Calculated properties

Formula & Space group & Case & Functional & Remark & Result \\
\hline
free-standing ZrO2 slab (parent phase: monoclinic P21/c, orientation: (001), cation layers: 6) & - & with 2 × (O replaced by NH) on each face per 27 Å² cell & one-shot HSE06 on r2SCAN+rVV10 orbitals and geometries & not checked against measurements & surface energy σ (mean of both faces, relative to the crystal and free NH3 and H2O at 0 K) 2.6 J/m²; relative energy ΔE with the bulk m-phase (P21/c) and isolated NH3 and H2O at 0 K as reference states 739.4 meV per cation; total-energy change per substitution of NH for O on the bare film, with uptake of NH3 and release of H2O (negative when energetically favoured) 0.982 eV \\
Si (silicon) & - & interstitial H (H_i), charge -1, no free-carrier scattering, 1e20 defects/cm³ & PBEsol (partly with r2SCAN force constants) + T-matrix and Boltzmann transport & the same calculation in r2SCAN missed its lab check on dopants that give free carriers; from a small supercell, whose images affect the defect strongly & mean phonon relaxation rate due to defect scattering at 1 THz 0.032 ns⁻¹; mean phonon relaxation rate due to defect scattering at 1.5 THz 0.19 ns⁻¹; mean phonon relaxation rate due to defect scattering at 2 THz 0.87 ns⁻¹; mean phonon relaxation rate due to defect scattering at 3 THz 110 ns⁻¹; mean phonon relaxation rate due to defect scattering at 4 THz 67 ns⁻¹; mean phonon relaxation rate due to defect scattering at 6 THz 51 ns⁻¹ \\
quartz (silicon dioxide) & #154 & Fe incorporated on the Si sublattice (Fe_Si), in its lowest form at each charge & HSEsol & not checked against measurements & defect relaxation volume for q = 0 6.6 Å3 \\
gaseous triethoxyphosphine (P(OEt)3) & - & P atom (bonded to 3 O), isolated molecule & RPBE ΔSCF on r2SCAN+rVV10 geometries & - & P 2p3/2 BE (vs. E_vac, one-point calibration to experiment) 137.73 eV; P 2p3/2 CLS relative to P coordinated to 3 H in an isolated PH3 molecule 0.69 eV \\
non-crystalline Al2O3 carrying 7.2 fluorine atoms per nm² of surface & - & surface Al atom (bonded to 2 F and 3 O; 1.6 Å below the adsorbate-free surface's top heavy atom; one of 2 alike) beside reacted BCl3 (split into BCl2 (on O) and Cl (on Al)), coverage 0.90 per nm² & r2SCAN ΔSCF on r2SCAN+rVV10 geometries & its lab check passed, but had no case like this; one small patch, and a learned potential made the glass; the surface is metastable, as it has a lower form; other products may be lower & Al 2p3/2 binding energy shift relative to the substrate peak 0.80 eV; Al 2p3/2 XPS shift due to initial-state effects, measured from the substrate's own peak 0.52 eV; final-state contribution to the Al 2p3/2 core-level shift relative to the substrate peak 0.28 eV \\
Ir(111)/w-Zn0.67Mg0.33O(0001)/Ir(111) capacitor in short circuit & - & 8 cation planes thick, ordered alloy with zigzag chains of the rarer cation, fcc Ir strained to fit the film, abrupt single-domain model & HSE06 band edges on the r2SCAN+rVV10 line-up & this method missed its lab check; a band edge is near the Fermi level in r2SCAN+rVV10, so carriers may spill into the film & electron barrier Φ_e at the interface with negative bound polarization charge 0.46 eV; conduction-band offset from the electrode Fermi level (P toward the interface) 1.38 eV; φ_Bp at the interface where P points from the electrode into the film 2.99 eV; p-type Schottky barrier with polarisation pointing towards the interface 2.06 eV \\
amorphous multicomponent oxide with In, Ga and Zn cations in a mole ratio of 1:1:2 & - & Ga atom (bonded to 4 O; 2.97 Å from the defect) at interstitial H (charge -1; as a hydroxyl; nearest metals In at 2.5 Å, In at 2.6 Å, In at 2.8 Å, Zn at 2.8 Å and Ga at 3.0 Å) & LAK on r2SCAN geometries & such values missed their lab check; a learned potential made the glass; metals trap two of the electrons, and in HSE06 such forms are almost never as stable as charge +1; includes a lasting rearrangement of the glass & ⁷¹Ga quadrupolar coupling constant C_Q -8.3 MHz \\
aqueous-phase ligand exchange equilibrium [Ru(NH3)2(H2O)4]³⁺ + NH3 ⇄ [Ru(NH3)3(H2O)3]³⁺ + H2O & - & - & r2SCAN-D4/SMD//B3LYP-D4 with 12 explicit outer waters & the same calculation in ωB97M-V/SMD missed its lab check; the method's mean absolute error on like measurements is 1.9 log units & base-10 logarithm of the binding constant K at 25 °C 4.2 \\
gas-phase reaction SiCl3(NCO) → SiCl3 + NCO & - & - & a collision-limit estimate on ωB97M(2)//PBE0-D3(BJ) & not checked against measurements & upper-bound log10 k(p→∞) at 200 °C, with k in s⁻¹ -37.0; upper-bound log10 k(p→∞) at 300 °C, with k in s⁻¹ -27.3; upper-bound log10 k(p→∞) at 400 °C, with k in s⁻¹ -20.5 \\
amorphous multicomponent oxide with In, Ga and Zn cations in a mole ratio of 10:1:1 & - & H atom (neighbours In at 1.85 Å (which has 4 O), Zn at 1.87 Å (4 O), In at 2.34 Å (3 O); nearest O at 2.42 and 2.47 Å) at an O vacancy holding one H (charge -1; as H on metal; the missing O was bonded to 3 In and 1 Zn; nearest metals In at 1.7 Å, In at 2.0 Å, In at 2.3 Å, In at 3.5 Å and In at 3.9 Å) & LAK on r2SCAN geometries & such values missed their lab check, which had only other elements; a learned potential made the glass; it may ionize in a larger cell; metals trap two of the electrons, and in HSE06 such forms are almost never as stable as charge +1 & electric quadrupole coupling constant C_Q of the ²H nucleus -0.038 MHz; quadrupole asymmetry parameter η 0.88 \\
AlN (aluminum nitride) & - & interstitial Ni (Ni_i), in the lowest form on its migration path & DFT-r2SCAN & not checked against measurements & relaxation volume ΔV_rel of the +2 charge state, Fermi energy at the valence band edge 8.3 Å3; charge-state +2 relaxation volume, Fermi level pinned to the conduction band edge 21.8 Å3 \\
*AlH2Cl → *AlH2 + *Cl on the Al/Ni-terminated NiAl(110) facet & - & - & harmonic transition-state theory on RPBE//rev-vdW-DF2 & no saddle was found on the path & log10 of the forward rate constant in s⁻¹ at 200 °C 6.2; log10 of the forward rate constant in s⁻¹ at 300 °C 7.6; log10 of the forward rate constant in s⁻¹ at 400 °C 8.5; log₁₀(k_−1/s⁻¹), reverse step, per site with θ = 1 for each reacting adsorbate, T = 300 °C 13.1; base-10 logarithm of the reactive sticking coefficient at 300 °C 0.0 \\